Simulation summary

SiGe (Pmm2), +1.5% biaxial strain in the (001) plane by PET-MAD-S 1.6 (machine-learned potential) -> cell volume per atom 22 A^3/atom
O8Ti3V (#21) by GGA-PBEsol -> cell volume per atom 11 A^3/atom